{"compound": "the aqueous cleavage of the Si-N bond of Si(NH2)2(OH)-NHSiH3 (a cluster model of silicon nitride) by H2F3⁻", "system": "3 further explicit waters, etchant at 1 mol/L, associative path", "method": "PBE0-D3(BJ)/SMD//B3LYP-D4", "remark": "this method missed its lab check", "relative Gibbs energy of intermediate 3 (adduct, 25 °C, separated reactants = 0) [kJ mol⁻¹]": -67.0, "ΔG for forming the fourth intermediate, an adduct, from the isolated reactants at 25 °C [kJ mol⁻¹]": -28.3, "TS5 Gibbs free energy w.r.t. reactants at infinite separation (H transfer, 25 °C) [kJ mol⁻¹]": -26.5, "ΔG(INT5, adduct) at 25 °C relative to separated reactants [kJ mol⁻¹]": -32.3, "Gibbs energy of the sixth activated complex (Si-N cleavage) minus the summed Gibbs energies of the isolated reactants at 25 °C [kJ mol⁻¹]": -20.9, "product-complex free energy at 25 °C, referenced to the free reactants [kJ mol⁻¹]": -65.6}
{"compound": "the aqueous cleavage of the Si-O bond of SiF3-OSiH3 (a cluster model of SiO2) by acid hydrolysis with H3O⁺", "system": "3 further explicit waters, etchant at 1 mol/L, associative path", "method": "r²SCAN-D4/SMD//B3LYP-D4", "remark": "this method missed its lab check; probably too high, as the hydronium must stay beside the bond", "relative Gibbs energy of intermediate 3 (adduct, 25 °C, separated reactants = 0) [kJ mol⁻¹]": 51.3, "Gibbs free energy of the fourth transition state (Si-O bond cleavage) relative to the separated reactants at 25 °C [kJ mol⁻¹]": 60.6, "product-complex free energy at 25 °C, referenced to the free reactants [kJ mol⁻¹]": 47.9}
{"compound": "HF-induced splitting of the Si–N bond in a water-solvated silicon nitride cluster (Si(NH₂)F₂-NH₂)", "system": "3 further explicit waters, etchant at 1 mol/L, associative path", "method": "LC-ωPBE-D3(BJ)/SMD//B3LYP-D4", "remark": "this method missed its lab check", "relative Gibbs energy of intermediate 3 (adduct, 25 °C, separated reactants = 0) [kJ mol⁻¹]": -56.3, "Gibbs free energy of TS4 (Si–F bond formation) relative to the separated reactants at 25 °C [kJ mol⁻¹]": -23.0, "ΔG for forming the fourth intermediate, an adduct, from the isolated reactants at 25 °C [kJ mol⁻¹]": -110.9, "free energy of TS5 (Si-N bond breaking) at 25 °C with respect to the separated reactants [kJ mol⁻¹]": -52.7, "product-complex free energy at 25 °C, referenced to the free reactants [kJ mol⁻¹]": -73.9}
{"compound": "Ti–O bond cleavage in Ti(OH)₃-OTi(OH)₃ (TiO₂ cluster model) by two HF molecules in aqueous solution", "system": "3 further explicit waters, etchant at 1 mol/L, its parts already together, a path on which the metal first binds the new group", "method": "LC-ωPBE-D3(BJ)/SMD//B3LYP-D4", "remark": "this method missed its lab check; includes the metal's uptake of water; the metal may hold too few waters; forms with a further bridge, which can be much lower, were left out", "Gibbs free energy at 25 °C of the 3rd intermediate (bond uncleaved, newly coordinated non-aqua ligand on the metal) minus that of the isolated reactants [kJ mol⁻¹]": -61.2, "fourth transition-state free energy with respect to infinitely separated reactants (hydrogen transfer, 25 °C) [kJ mol⁻¹]": -29.4, "Gibbs energy of the fourth intermediate relative to the separated reactants (with the bond whole and a new group other than water on the metal, 25 °C) [kJ/mol]": -36.5, "free energy of TS5 (Ti-O bond breaking) at 25 °C with respect to the separated reactants [kJ mol⁻¹]": -33.0, "product-complex free energy at 25 °C, referenced to the free reactants [kJ mol⁻¹]": -42.3}
{"compound": "aqueous scission of the silicon–nitrogen bond in Si(NH₂)₃-N(CH₃)SiH₃ (a molecular model for SiCN) by HF in the presence of H₃O⁺", "system": "3 further explicit waters, etchant at 1 mol/L, its parts already together, associative path", "method": "PBE0-D3(BJ)/SMD//B3LYP-D4", "remark": "this method missed its lab check", "relative Gibbs energy of intermediate 3 (adduct, 25 °C, separated reactants = 0) [kJ mol⁻¹]": -145.9, "ΔG for forming the fourth intermediate, an adduct, from the isolated reactants at 25 °C [kJ mol⁻¹]": -116.5, "TS5 Gibbs free energy w.r.t. reactants at infinite separation (H transfer, 25 °C) [kJ mol⁻¹]": -115.4, "ΔG(INT5, adduct) at 25 °C relative to separated reactants [kJ mol⁻¹]": -120.0, "Gibbs energy of the sixth activated complex (Si-N cleavage) minus the summed Gibbs energies of the isolated reactants at 25 °C [kJ mol⁻¹]": -102.7, "product-complex free energy at 25 °C, referenced to the free reactants [kJ mol⁻¹]": -196.1}
{"compound": "the aqueous cleavage of the Ge-O bond of Ge(OH)F2-OGe(OH)3 (a cluster model of GeO2) by HCl", "system": "3 further explicit waters, etchant at 1 mol/L, its parts already together, associative path", "method": "r²SCAN-D4/SMD//B3LYP-D4", "remark": "this method missed its lab check", "relative Gibbs energy of intermediate 3 (adduct, 25 °C, separated reactants = 0) [kJ mol⁻¹]": -5.6, "Gibbs free energy of the fourth transition state (Ge-O bond cleavage) relative to the separated reactants at 25 °C [kJ mol⁻¹]": 6.4, "product-complex free energy at 25 °C, referenced to the free reactants [kJ mol⁻¹]": -7.9}
{"compound": "the aqueous cleavage of the Si-N bond of Si(NH2)2-NH in the ring Si(NH2)2NH(SiH2NH)2 (a cluster model of silicon nitride) by acid hydrolysis with H3O⁺", "system": "3 further explicit waters, etchant at 1 mol/L, associative path", "method": "LC-ωPBE-D3(BJ)/SMD//B3LYP-D4", "remark": "this method missed its lab check", "relative Gibbs energy of intermediate 3 (adduct, 25 °C, separated reactants = 0) [kJ mol⁻¹]": -61.4, "ΔG for forming the fourth intermediate, an adduct, from the isolated reactants at 25 °C [kJ mol⁻¹]": 3.1, "ΔG(INT5, adduct) at 25 °C relative to separated reactants [kJ mol⁻¹]": -18.8, "Gibbs energy of the sixth activated complex (Si-N cleavage) minus the summed Gibbs energies of the isolated reactants at 25 °C [kJ mol⁻¹]": -8.8, "product-complex free energy at 25 °C, referenced to the free reactants [kJ mol⁻¹]": -111.1}
{"compound": "the aqueous cleavage of the Ta-O bond of TaO(OH)2-OTaO(OH)2 (a cluster model of Ta2O5) by HF2⁻", "system": "3 further explicit waters, etchant at 1 mol/L, a path on which the metal first binds the new group", "method": "r²SCAN-D4/SMD//B3LYP-D4", "remark": "this method missed its lab check; includes the metal's uptake of water; the metal may hold too few waters; forms with a further bridge, which can be much lower, were left out", "Gibbs free energy at 25 °C of the 3rd intermediate (bond uncleaved, newly coordinated non-aqua ligand on the metal) minus that of the isolated reactants [kJ mol⁻¹]": -129.4, "product-complex free energy at 25 °C, referenced to the free reactants [kJ mol⁻¹]": -104.8}
{"compound": "rupture of the Si–N linkage of Si(NHSiH₃)₂F-NHSiH₃, a molecular model of silicon nitride, by HF together with H₃PO₄ in aqueous medium", "system": "3 further explicit waters, etchant at 1 mol/L, its parts already together, associative path", "method": "ωB97M-V/SMD//B3LYP-D4", "remark": "this method missed its lab check", "relative Gibbs energy of intermediate 3 (adduct, 25 °C, separated reactants = 0) [kJ mol⁻¹]": -22.0, "Gibbs free energy change at 25 °C from the separated reactants to transition state 4 (in which 2 H transfers occur) [kJ mol⁻¹]": -13.3, "ΔG for forming the fourth intermediate, an adduct, from the isolated reactants at 25 °C [kJ mol⁻¹]": -50.6, "free energy of TS5 (Si-N bond breaking) at 25 °C with respect to the separated reactants [kJ mol⁻¹]": -15.3, "product-complex free energy at 25 °C, referenced to the free reactants [kJ mol⁻¹]": -48.2}
{"compound": "Mo–O bond cleavage in MoO₂(OH)-OMoO₂OH (MoO₃ cluster model) by two HF molecules in aqueous solution", "system": "3 further explicit waters, etchant at 1 mol/L, its parts already together, a path on which the metal first binds the new group", "method": "r²SCAN-D4/SMD//B3LYP-D4", "remark": "this method missed its lab check; includes the metal's uptake of water; the metal may hold too few waters; forms with a further bridge, which can be much lower, were left out", "Gibbs free energy at 25 °C of the 3rd intermediate (bond uncleaved, newly coordinated non-aqua ligand on the metal) minus that of the isolated reactants [kJ mol⁻¹]": -24.1, "product-complex free energy at 25 °C, referenced to the free reactants [kJ mol⁻¹]": -3.4}
{"compound": "Hf–O bond cleavage in Hf(OH)₃-OHf(OH)₃ (HfO₂ cluster model) by two HF molecules in aqueous solution", "system": "3 further explicit waters, etchant at 1 mol/L, its parts already together, a path on which the metal first binds the new group", "method": "ωB97M-V/C-PCM//B3LYP-D4", "remark": "this method missed its lab check; includes the metal's uptake of water; the metal may hold too few waters; forms with a further bridge, which can be much lower, were left out", "Gibbs free energy at 25 °C of the 3rd intermediate (bond uncleaved, newly coordinated non-aqua ligand on the metal) minus that of the isolated reactants [kJ mol⁻¹]": -197.4, "Gibbs free energy of the fourth transition state (Hf-O bond cleavage) relative to the separated reactants at 25 °C [kJ mol⁻¹]": -185.1, "product-complex free energy at 25 °C, referenced to the free reactants [kJ mol⁻¹]": -243.5}
{"compound": "HCl-induced splitting of the Si–N bond in a water-solvated silicon nitride cluster (Si(NH₂)₂(OH)-NHSiH₃)", "system": "3 further explicit waters, etchant at 1 mol/L, its parts already together, associative path", "method": "r²SCAN-D4/SMD//B3LYP-D4", "remark": "this method missed its lab check", "relative Gibbs energy of intermediate 3 (adduct, 25 °C, separated reactants = 0) [kJ mol⁻¹]": 8.3, "Gibbs energy of the fourth transition state relative to the separated reactants (Si-N breaks and Si-Cl breaks, 25 °C) [kJ/mol]": 18.6, "product-complex free energy at 25 °C, referenced to the free reactants [kJ mol⁻¹]": -41.3}